First-principles data

[r2SCAN meta-GGA] Ti3N2S (10-10) surface (P63/mmc): work function = 3.49 eV
[r2SCAN meta-GGA] AuRh5Mg6 (Cmmm): density = 7.88 g cm⁻³, energy relative to the most stable decomposition products = 0 meV atom⁻¹, E_coh per atom = 3.93 eV per atom, total DOS at the Fermi energy = 0.40 per eV per atom
[r2SCAN+rVV10] Tl15Sr16AuBr32Cl16 (Cm): shear modulus = 9 GPa, modulus of elasticity in tension = 24 GPa
[r2SCAN meta-GGA] TaNaSiO5 (C2/c): volume per atom = 12.2 Å3/atom
[r2SCAN+D4] Sb2Te3 (P-3c1): E_form = -0.12 eV per atom; vs expt.: Sb2Te3 (rhombohedral, R-3m): formation enthalpy -56.5 kJ/mol (298 K)
[r2SCAN meta-GGA] La2Pd3Ga2 (Cmcm): E_form = -0.87 eV per atom
[r2SCAN meta-GGA] Mo2Nb3Si3C (10-11) surface (P63/mcm): surface formation energy = 2.43 J/m2
[r2SCAN meta-GGA] Na2LiCuAl4Si2 (I4/mmm): density = 2.63 g cm⁻³, E_coh per atom = 3.26 eV per atom, total DOS at the Fermi energy = 0.183 per eV per atom
[r2SCANh] OsTi15K16S40 (P1): volume per atom = 24.1 Å3/atom
[DFT (PBEsol)] V2PaSi2C (102) surface (P4/mmm): work function = 3.79 eV
[r2SCAN meta-GGA] Ni (Pm-3n): E_form = 0.17 eV per atom
[r2SCAN meta-GGA] ordered Ba0.5Sr0.5As (P-62m): shear modulus = 22 GPa, modulus of elasticity in tension = 56 GPa